First-principles data

formula	case	functional	remark	result
SiH3CH3(ads) → CH3(ads) + SiH3(ads) on the Si-terminated (111) surface of CoSi2 at a CO precoverage of 3.6 nm⁻²	1.12 nm² cell	r2SCAN+rVV10//rev-vdW-DF2	the same calculation in rev-vdW-DF2 missed its lab check on clean surfaces' barriers	activation energy (E_a) relative to the adsorbed reactant state 1.62 eV; E_a,rev (from separately adsorbed products) 2.29 eV; energy of the activated complex relative to the reactant in the gas phase 1.27 eV; difference in gas-referenced transition-state energy between the covered and clean surfaces (covered − clean) -0.11 eV
Ta hopping along the Ir/TiN coincidence interface (Ir(111) ∥ TiN(111), Ti-terminated)	matched at 16:13 surface cells, rotated by 13.9°, TiN strained by 0.8% and 0.8%	DFT (PBEsol)	the same calculation in r2SCAN missed its lab check; an idealized interface; metastable, as the host can rebuild around the defect	activation energy for diffusion along [-101] (including any defect formation energy) 4.14 eV; activation energy for diffusion along [1-21] (including any defect formation energy) 4.14 eV; activation energy in the easiest direction minus the bulk value -0.59 eV; activation energy in the easiest direction minus the bulk value, plus the segregation energy -0.45 eV